Calculated properties

compound  space group  system  theory  remark  result
Janus PtSSe  P3m1  sheet, 4 layers  rev-vdW-DF2  doubtful  work function 5.67 eV
TaNbCo6  P-6m2  neutral H interstitial, 24-atom cell  r²SCAN  -  largest shift of a host atom 0.033 Å